r2SCAN+rVV10 on rev-vdW-DF2 geometries predicts that an ordered monolayer of the thiol C12H23F3S (R-SH → RS* + H*, R = 12,12,12-trifluorododecyl, H* on a surface anion) on pristine (110) surface of rutile SnO2 (2.33 molecules per nm², 1 per cell) (remark: not checked against measurements; sensitive to the slab's thickness) has a reaction energy per molecule (from the uncoated surface and the gas, negative if favourable) of -3.19 eV. r2SCAN+rVV10 on rev-vdW-DF2 geometries predicts that an ordered monolayer of the amine C18H39N (R-NH2 → RNH2*, R = octadecyl) on pristine (110) surface of rutile TiO2 (2.61 molecules per nm², 1 per cell) (remark: not checked against measurements; sensitive to the slab's thickness) has a reaction energy per molecule (from the uncoated surface and the gas, negative if favourable) of -2.97 eV.